At the r2SCAN+U level, triclinic NiSnF$_4$ (nickel tin fluoride) (space group P$\bar{1}$) shows a volume per atom of 13.4 Å³ per atom.

At the r²SCAN level, hexagonal As1 Ba1 Ga1 O1 (space group P6$_3$mc) shows a refractive index n$_⊥$ for polarisation normal to c of 3.004 and a n$_c$ of 2.233.

According to r2SCAN with spin–orbit coupling, hole transport in orthorhombic Ca4 N1 P1 Se1 (space group Cmcm) has a thermoelectric power (TEP) at 900 K with doping of 1e+18 per cubic centimetre of 640 μV/K, a thermoelectric power (TEP) at 900 K with doping of 1e+19 per cubic centimetre of 448 μV/K, a thermoelectric power (TEP) at 900 K with doping of 1e+20 per cubic centimetre of 258 μV/K and a thermoelectric power (TEP) at 900 K with doping of 1e+21 per cubic centimetre of 107 μV/K.

At the r2SCAN+U with spin–orbit coupling level, hole transport in trigonal Ba$_2$NiPtO$_6$ (barium nickel platinum oxide) (space group P$\bar{3}$m1) (remark: The undoped crystal's own electrons and holes change the coefficient by 10 μV/K or more up to 10¹⁹ per cm³ at 900 K, and the second set's often at heavier doping and lower temperature too. Those values, of which some even have their sign reversed, hang on the gap, and on giving electrons and holes the same relaxation time. HSE06 gives these bands a gap of 2.47 eV; The holes are so heavy that they may hop rather than move in bands, which the calculation assumes) shows a maximum PF/τ at room temperature of 8.9 ×10¹⁰ W/(m K² s), a maximum PF/τ at 600 K of 7.8 ×10¹⁰ W/(m K² s) and a maximum PF/τ at 900 K of 7.3 ×10¹⁰ W/(m K² s).

According to r²SCAN, monoclinic Na$_8$Cu$_5$O$_{10}$ (sodium copper oxide) (space group Cm) has a Na a-axis RMS displacement at 298 K of 0.122 Å, a √⟨u_b²⟩ of Na at 298 K of 0.159 Å, a r.m.s. amplitude of thermal vibration of Na along the c-axis at T = 298 K of 0.114 Å, a Cu a-axis RMS displacement at 298 K of 0.106 Å, a √⟨u_b²⟩ of Cu at 298 K of 0.082 Å and a r.m.s. amplitude of thermal vibration of Cu along the c-axis at T = 298 K of 0.084 Å.

At the HSE06 with spin–orbit coupling level, CdGa4As4S (space group R3m) shows a Seebeck tensor component S$_{aa}$ at 600 K without doping of -626 μV/K, a Seebeck tensor component S$_{aa}$ at 900 K without doping of -456 μV/K, an undoped c-axis Seebeck coefficient at 600 K of -1043 μV/K and an undoped c-axis Seebeck coefficient at 900 K of -708 μV/K.

At the r2SCAN+rVV10 level, monoclinic BaLaTe$_4$ (barium lanthanum telluride) (space group C2/m) shows a phonon cut-off frequency ν$_{max}$ of 182 1/cm, a phonon band centre of 88 1/cm, a Θ$_D$ from the first moment of the phonon DOS of 168 K, a widest gap in the phonon density of states of 32 1/cm, a zero-point energy (ZPE) of 16.3 meV atom⁻¹ and a specific heat c$_v$ at 298 K of 0.187 kJ/(kg K).

According to r2SCAN+U, triclinic Ag1 As1 Ni1 O5 (space group P$\bar{1}$) (remark: without LO-TO splitting) has a highest-frequency Γ mode without LO–TO splitting of 840 1/cm.

At the r²SCAN level, orthorhombic SrHf$_2$F$_{11}$ (strontium hafnium fluoride) (space group Ibam) (remark: has imaginary modes) shows a frequency of the most unstable phonon mode of -63 1/cm.

According to r²SCAN, tetragonal SLAO (SrLaAlO$_4$) (space group I4mm) (calculated at 300 K) has a lattice component of thermal conductivity (κ$_l$) of 9.4 W m-1 K-1, a lattice contribution to thermal conductivity in the isotopically pure limit of 9.5 W m-1 K-1, a lattice contribution to the thermal conductivity with 100 nm grains of 5.8 W m-1 K-1, a phonon thermal diffusivity of 3.6 mm²/s, an isochoric heat capacity per unit volume of 2.59 MJ/(m³ K) and a heat-capacity-weighted anharmonic linewidth-to-frequency ratio in percent of 2.2. In experiments on SrLaAlO4 (I4/mmm), the thermal conductivity is 6.1 W/(m K) (single crystal, Yb-doped laser crystal).

According to r²SCAN, monoclinic Ti$_5$VC$_6$ (titanium vanadium carbide) (space group C2/m) has a titanium phonon band centre of 308 1/cm, a vanadium phonon band centre of 244 1/cm and a carbon phonon band centre of 595 1/cm.

At the r2SCAN with spin–orbit coupling level, electrons in the conduction band of trigonal potassium hexafluorogermanate shows a maximum PF/τ at room temperature of 3.4 ×10¹⁰ W/(m K² s), a maximum PF/τ at 600 K of 9.2 ×10¹⁰ W/(m K² s) and a maximum PF/τ at 900 K of 16 ×10¹⁰ W/(m K² s).